Calculated properties

At the binary-encounter-Bethe (BEB) theory on G0W0 levels//ωB97X-D3(BJ) level, gaseous ReO2(OH) (name: hydroxodioxorhenium) (remark: not checked against measurements) shows a Maxwell-averaged electron ionisation rate coefficient ⟨σv⟩ at Te = 2 eV of 2.1e-16 m³/s, a Maxwell-averaged electron ionisation rate coefficient ⟨σv⟩ at Te = 3 eV of 1.7e-15 m³/s, a Maxwell-averaged electron ionisation rate coefficient ⟨σv⟩ at Te = 5 eV of 1.1e-14 m³/s and a Maxwell-averaged electron ionisation rate coefficient ⟨σv⟩ at Te = 10 eV of 6.2e-14 m³/s. At the TASK level, V_O near the SiO2/Si(001) interface (z = 0.5 Å into amorphous SiO2, with z = 0 at interface 1) (remark: one site in one model; shallow levels aren't counted) shows a stable defect charge state q from VBM to CBM of Si of 0.00 e. At the r2SCAN on r2SCAN+rVV10 geometries level, a surface F atom (bonded to 2 Hf; 1.4 Å below the adsorbate-free surface's top heavy atom) beside intact adsorbed Ta(NMe2)5 on monoclinic HfO2 (-111) surface after fluorination (18.3 × 10¹⁴ F atoms/cm²) (at a coverage of 0.76/nm²) (remark: the surface is metastable, as it has a lower form; a bond of the surface opens) shows a ground-state Bader charge of F of -0.73 e and a F Bader charge (core-hole state, incl. hole charge) of 0.01 e. At the DD-RSH-CAM level, Sb on the Cd site in ordered Mg0.75Cd0.25Te (space group P-43m, no. 215) (ordered alloy) shows a FWHM at room temperature of the luminescence from hole capture by a centre of charge 0 of 0.51 eV. At the DD-r2SCAN level, the complex formed by Nb on the Zr site and an O self-interstitial in m-ZrO2 (lowest-energy structure taken separately for each charge) (remark: not checked against measurements) shows a lowest eigenvalue of the elastic dipole tensor in charge state -1, with the Fermi level at the VBM (positive for lattice expansion) of -7.6 eV, a P2 (principal elastic dipole components ordered P1 ≤ P2 ≤ P3, positive = expansive), q = -1, EF = E_VBM of -5.1 eV and a most positive principal value of the elastic dipole tensor for charge state -1, Fermi level pinned at the VBM (positive for an expansive defect) of 3.7 eV. At the RPBE//rev-vdW-DF2 level, layer of C adatoms on the Al-terminated (10-11) surface of Ni2Al3 (periodic surface cell of 1.21 square nanometres) (remark: not checked against measurements; the surface itself rearranges) shows an adlayer formation energy per adsorbate at 9.9/nm², with gaseous CH4 and H2 as reference states of 2.30 eV and an adlayer formation energy per adsorbate at 12.4/nm², with gaseous CH4 and H2 as reference states of 2.54 eV. At the r2SCAN+rVV10 level, the reaction W(CO)6 → W(CO)5* + CO (neutral ligand's displacement) on hydroxylated (0001) surface of α-Al2O3 with a bridging OH density of 15.3 nm⁻² (1.37 nm² simulation cell) shows a zero-point vibrational contribution to the activation energy out of the adsorbed precursor state of -0.05 eV, a ZPE contribution to the saddle-point energy relative to the separated reactants of -0.03 eV, a ZPE(adsorbed state before reaction) − ZPE(separated reactants) of 0.02 eV and a zero-point vibrational contribution to the energy of reaction, from isolated reactants to isolated products of -0.06 eV. According to PW6B95-D3(BJ)//ωB97X-D3(BJ), the gas-phase proton-transfer reaction MoCl2I3 + HI → MoClI4 + HCl (remark: the same calculation in ωB97M-V missed its lab check on activation energies) has an enthalpy of the doublet transition state relative to the separated reactants at 298 K of 18.6 kJ/mol. At the r2SCAN level, the complex formed by Al on the Hf site and W on the Hf site in ordered Hf0.5Zr0.5O2 (space group Pc, no. 7) (ordered alloy, ground-state structure in each charge state) (remark: the supercell may bias an open shell's anisotropy; not checked against measurements) shows a formation energy sensitivity to equibiaxial tensile strain in the (001) plane for the defect with charge 0, ∂E_form/∂ε of 90 meV/% and a dE_f/dε (uniaxial stress ∥ [100], tensile ε > 0, q = 0) of -7 meV/%. At the r2SCAN molecular dynamics level, the recoil ejection of SiF from the surface of clean Si(100)-p(2×2) (buckled dimers) + 1.7 HF/nm² (SiF with 3 Si-Si bonds to the surface given 8.453 eV of translational energy straight out along the normal, its Si starting 1.50 Å under the highest atom, single run in a 1.18 nm² cell at 0 K) shows a SiF kinetic energy perpendicular to the surface at 101.8 fs of 1.05 eV, a SiF kinetic energy perpendicular to the surface at 127.3 fs of 0.77 eV and a SiF kinetic energy perpendicular to the surface at 157.3 fs of 0.60 eV. According to r2SCAN+rVV10//rev-vdW-DF2, the reaction Mo((CH3)3CN)(N(CH3)2)2* → Mo((CH3)3CN)(N(CH3)2)* + N(CH3)2* on Si-terminated Mo5Si3(110) (remark: this method puts whole depositions too far uphill; a ligand is bound by another atom than usual) has a reaction energy with each species adsorbed separately of -1.37 eV. According to harmonic transition-state theory on r2SCAN+rVV10//rev-vdW-DF2, the reaction C2H2* → CHC* + H* on Co/Si-terminated CoSi2(110) (remark: the same calculation in rev-vdW-DF2 missed its lab check on barriers) has a log10 of the rate constant of the forward reaction in s⁻¹ at 200 °C of -5.0, a log10 of the rate constant of the forward reaction in s⁻¹ at 300 °C of -1.8, a log10 of the rate constant of the forward reaction in s⁻¹ at 400 °C of 0.5, a log10(k_rev/s⁻¹) at 300 °C, per site at unit coverages of 5.3 and a log10 of the probability of reaction per surface impingement from the gas at 300 °C of 0.0.